Computed values

When Sr4ScNbSe8 [C2/m] is calculated with HSE06, the calculated band gap is 0.46 eV. We ran PBE on GaBAsSb [Pmm2] (+1.5% uniaxial strain along [100]) and found that its calculated band gap is 0.00 eV. When cubic perovskite barium stannate (ε_[111] = -0.5%, uniaxial) is calculated with vdW-DF2, the calculated band gap is 0.00 eV. In the lab, unstrained BaSnO3 (perovskite, Pm-3m) shows a band gap of 3.1 eV. When Li$_4$SiO$_4$ (lithium orthosilicate) [P$\bar{1}$] is calculated with PBE0@PBE, the calculated band gap is 7.39 eV. We ran HSE06 on wurtzite GaN [P63mc] and found that its calculated band gap is 3.24 eV. In the lab, it shows a band gap of 3.39 eV (bulk). When PbRuO$_3$ [Pm$\bar{3}$m] is calculated with HSE06, the calculated band gap is 0.00 eV. When BaCaZr2O6 [P4/mmm] (at 2 GPa) is calculated with PBE, the calculated band gap is 3.26 eV. When RuRhCo$_2$ [C2/m] ((100) plane strained biaxially by +2%, remaining dimensions unchanged) is calculated with PBE, the calculated band gap is 0.00 eV.